| Formula | Space group | Theory | Result |
|---|---|---|---|
| AuSiAs | R3m | HSE06 | calculated band gap 1.33 eV |
| Zr3Pd2N | Cmmm | r²SCAN | plasma frequency 3.32 eV; rms Fermi velocity 3.23 ×10⁵ m/s; resistivity times mean free path 17.1 ×10⁻¹⁶ Ω m²; lowest plasma frequency 2.81 eV; highest plasma frequency 3.59 eV; resistivity times mean free path along best axis 15.7 ×10⁻¹⁶ Ω m² |
| FrLiLa2O4 | Cmcm | r²SCAN | mean electron effective mass 0.74 electron masses |
| Fr2AgSbBr6 | Fm-3m | HSE06 | calculated least direct gap 2.67 eV; calculated band gap with spin-orbit coupling 1.47 eV; calculated least direct gap with spin-orbit coupling 2.61 eV |
| Rb3Ag3MgBr8 | R-3m | r2SCAN+rVV10 | distance to the next valence band 0.00 eV |
| K2CdGe2O6 | C2221 | r2SCAN shifted to the HSE06 gap | refractive index at 589 nm (along a) 1.69; refractive index at 589 nm (along b) 1.70; refractive index at 589 nm (along c) 1.69 |
| europium aluminium borate | C2 | r²SCAN | elastic constant (C44) 18.0 GPa; elastic constant (C55) 114 GPa; elastic constant (C66) 117 GPa; elastic constant (C15) -34.4 GPa; elastic constant (C25) -64.0 GPa; elastic constant (C35) -35.4 GPa |
| La2Rh3IrP4 | P-4m2 | r²SCAN | states at Fermi level with spin-orbit coupling 0.48 per eV per atom; cohesive energy with spin-orbit coupling 5.54 eV/atom |
| CuNb4Te2Se6 | C2/m | r2SCAN+rVV10 | electrons per atom (filled shells, Cu 3d) 9.7; band centre from the Fermi level (filled shells, Cu 3d) -2.66 eV; electrons per atom (filled shells, Nb 4d) 4.2; band centre from the Fermi level (filled shells, Nb 4d) -2.54 eV; electrons per atom (filled shells, Te 5s) 1.8; band centre from the Fermi level (filled shells, Te 5s) -11.00 eV |
| Sc3RhInGa2Ge2 | Amm2 | r²SCAN | field gradient Vzz (Rh) -3.19 ×10²¹ V/m²; field gradient's asymmetry (Rh) 0.78; field gradient Vzz (In) -13.2 ×10²¹ V/m²; field gradient's asymmetry (In) 0.40; quadrupole coupling size (In) 247 MHz; highest NQR line (In) 40.6 MHz |
| Sc4GaCBi | Cmcm | r²SCAN | states at the Fermi level per eV per atom of its element (Sc 3d) 0.15; states at the Fermi level per eV per atom of its element (Ga 4s) 0.002; states at the Fermi level per eV per atom of its element (Ga 4p) 0.059; states at the Fermi level per eV per atom of its element (C 2p) 0.007; states at the Fermi level per eV per atom of its element (Bi 6s) 0.001; states at the Fermi level per eV per atom of its element (Bi 6p) 0.011 |
| RbIBrF | R3m | r2SCAN+rVV10 | mean electron effective mass 0.70 electron masses |